Simulation summary

| Crystal | Space group | Case | Method | Remark | Result | lab value |
|---|---|---|---|---|---|---|
| KLiZnS<sub>2</sub> | I-4m2, tetragonal | - | DFT (LDA) | doubtful: it includes the strain energy of another functional's geometry | formation energy per atom -1.2 eV atom⁻¹ | - |
| BaAu<sub>2</sub>GeS<sub>2</sub>Se<sub>2</sub> | P2<sub>1</sub>2<sub>1</sub>2, orthorhombic | on the lattice of SrAu2GeS2Se2 | DFT (r2SCAN) | - | orientationally averaged effective hole mass (harmonic average) 0.613 m_e | - |
| TiP<sub>2</sub>O<sub>6</sub>F<sub>2</sub> | P-3, trigonal | - | rev-vdW-DF2 | - | average volume per atom 13 Å³ per atom | - |
| VPtS<sub>2</sub>Se<sub>2</sub> | Pm, monoclinic | - | HSE12s | - | net magnetization 0.2 Bohr magnetons per atom | - |
| TlIrS2 | P63/mmc | - | LDA (VWN) | - | N(E) within ~0.2 eV of E<sub>F</sub> 0.264 states/eV per atom | - |
| InMnI<sub>3</sub> | C2/m, monoclinic | - | TM | - | max. atomic spin moment m<sub>s</sub> 4.336 μ_B | - |
| CuAu-ordered GaP<sub>0.5</sub>As<sub>0.5</sub> | - | +2% biaxial strain in the (001) plane, other dimensions held | GW (G0W0 from PBE) | - | calculated minimum direct band gap 1.256 eV | GaP0.5As0.5 (alloy, F-43m): smallest direct gap 2.04 eV (polycrystal, 1e+17 carriers per cm³, 300 K, electroreflectance) |
| ordered ZnS<sub>0.5</sub>Se<sub>0.25</sub>Te<sub>0.25</sub> | Pm, monoclinic | - | DFT (r2SCAN) | - | average volume per atom 23 Å³ per atom | - |